Computed values

When Ba2AgIn (P4/mmm) is calculated with r²SCAN, the formation energy from the elements is -0.4 eV/atom.
When CoGa2IrO8 (Cmmm, orthorhombic) is calculated with r2SCAN+U, the Ga NQCC (absolute value) is 15.3 MHz and the maximum gallium nuclear quadrupole resonance (NQR) frequency is 8.05 MHz.
When Au10Ga2Bi (P-1, triclinic) is calculated with r²SCAN, the formation energy from the elements is 0.0 eV/atom.
When CeMnH5 (Cmcm, orthorhombic) is calculated with r²SCAN, the ρλ along the worst axis is 373 ×10⁻¹⁶ Ω m² and the current spin polarisation P is 100 %.
We ran r2SCAN+rVV10 on C6H11NO2 (P2_1/c, monoclinic) and found that its formation energy relative to the convex hull is 103 meV/atom, its E_coh is 4.48 eV/atom and its D_calc is 1.41 g/cm³.
We ran r2SCAN+rVV10 on La3BiPN (P21/m) and found that its plasma frequency ω_p is 0.55 eV, its v_F,rms is 3.42 ×10⁵ m/s, its product of resistivity and mean free path is 625 ×10⁻¹⁶ Ω m², its minimum plasma energy ħω_p is 0.11 eV, its maximum plasma frequency is 0.88 eV and its ρ_0λ along the best axis is 269 ×10⁻¹⁶ Ω m².
When K3PaGe2Te6 (C2/m) is calculated with r2SCAN+rVV10, the mean energy of the filled germanium 4s states measured from the valence band edge is -6.53 eV, the n(Ge 4p) per atom summed over filled states is 2.0, the n(Te 5s) per atom summed over filled states is 1.7, the mean energy of the filled tellurium 5s states measured from the valence band edge is -10.27 eV, the n(Te 5p) per atom summed over filled states is 4.5 and the mean energy of the filled tellurium 5p states measured from the valence band edge is -1.67 eV.
We ran r2SCAN+rVV10 on Rb3Ce3ZrS8 (R-3m, rhombohedral) and found that its formation energy from the elements is -2.1 eV/atom.
When SrV2O6 (C222, orthorhombic) is calculated with r²SCAN, the avg. Bader vol. (Sr) is 17.1 Å³, the avg. Bader vol. (V) is 7.6 Å³ and the avg. Bader vol. (O) is 16.3 Å³.
When HS2IO8 (P2_1/c, monoclinic) is calculated with r2SCAN+rVV10, the minimum hydrogen–oxygen bond distance d_min is 1.01 Å, the minimum sulfur–oxygen bond distance d_min is 1.42 Å and the minimum iodine–oxygen bond distance d_min is 2.01 Å.
When MgAg2Al (P4/mmm, tetragonal) is calculated with r²SCAN, the Re(ε) at 633 nm is -9.1 and the imaginary part of the dielectric constant at a wavelength of 633 nm is 30.
We ran r²SCAN on SrNiPt (P6_3/mmc, hexagonal) (remark: metallic, and in good metals electrons carry most of the heat) and found that its B/G ratio is 2.17, its longitudinal sound velocity v_L is 3.94 km s⁻¹, its shear sound velocity is 2.11 km s⁻¹, its Debye-averaged speed of sound is 2.35 km s⁻¹, its Θ_D is 251 K and its κ_min is 0.58 W/(m K).